When MgHgZnS3 (P3m1) is calculated with GGA-PBEsol, the mean atomic volume is 17.9 Å3/atom.
When TlBiTe2 (R-3m) is calculated with r²SCAN, the computed bandgap is 0.66 eV.
We ran PBE+D3(BJ) on SnP$_{2}$ (P2$_{1}$/m) and found that its D$_{calc}$ is 4.725 g/cm^3, its average nearest-neighbor distance is 2.325 Å, its lattice parameter a is 4.581 Å, its lattice constant b is 3.875 Å, its lattice constant c is 7.412 Å and its lattice parameter β (conventional cell) is 105.1 deg.
We ran SevenNet-l3i5 (machine-learned potential) on ordered HgTe$_{0.25}$Se$_{0.25}$S$_{0.5}$ (Cm) (remark: without LO-TO splitting) and found that its top zone-centre optical mode is 225 cm^-1.
We ran GGA-PBE on ordered NiGa$_{0.5}$Al$_{0.5}$ (P4/mmm) (-2% equibiaxial strain in (110)) and found that its mean atomic volume is 12.1 Å3/atom.
When ordered Mg$_{0.5}$Zn$_{0.5}$Te (R3m) is calculated with PET-MAD-S 1.6 (machine-learned potential), the mean atomic volume is 31.0 Å3/atom.
We ran SevenNet-l3i5 (machine-learned potential) on Mo$_{7}$NbN$_{8}$ (P3m1) and found that its mean atomic volume is 10.4 Å3/atom.
We ran GGA-PBEsol on titanium orthosilicate (TiSiO$_{4}$) (F-43m) (at 3 gigapascals) (remark: doubtful) and found that its average electron effective mass is 3.40 m0.
When SrEuSe$_{2}$ (P4/mmm) is calculated with GGA-PBE, the D$_{calc}$ is 5.505 g/cm^3, the average nearest-neighbor distance is 3.105 Å, the lattice parameter a is 4.391 Å, the lattice constant c is 6.219 Å and the mean distance between the selenium site and the 6 closest atoms is 3.107 Å.
We ran GFN1-xTB (tight binding) on willemite-II trisilicon tetranitride (-1% equibiaxial strain in (001)) and found that its strain energy per atom is 1.953 meV atom⁻¹ and its mean biaxial stress (tension positive) is -3.002 GPa.
We ran GFN1-xTB (tight binding) on ZrWS$_{4}$ (P-6m2) (remark: doubtful: it relaxed to a cell whose proportions differ from the given one's by over 8%) and found that its minimum optical phonon frequency ω$_{min}$ at the Γ point (imaginary modes negative) is 23.73 cm^-1.
We ran GFN1-xTB (tight binding) on Ni$_{2}$CoSi$_{6}$ (Immm) (+0.75% equibiaxial strain in (001)) and found that its strain energy per atom is 0.915 meV atom⁻¹ and its mean biaxial stress (tension positive) is 1.030 GPa.
We ran DFT-LDA on TiV2NbO8 (Pmmm) (+0.8% uniaxial strain along [100]) and found that its density of electronic states g(E) within roughly 0.4 eV on either side of the Fermi level is 0.524 states/eV per atom, its spin polarization P close to the Fermi level is 72.62 % and its maximum spin magnetic moment on a single atom is 1.243 μ_B.
We ran GGA-PBEsol on ordered Mg$_{0.5}$Zn$_{0.5}$WO$_{4}$ (P2) (uniaxial [001] strain of +2.4%) and found that its mean atomic volume is 11.1 Å3/atom.
When VBrCl (Cm) is calculated with PBE+D3(BJ), the formation energy from the elements is -1.12 eV atom⁻¹.
We ran r²SCAN on SnPbCl$_{6}$ (Pmma) (remark: doubtful) and found that its density of electronic states g(E) within roughly 0.4 eV on either side of the Fermi level is 0.583 states/eV per atom.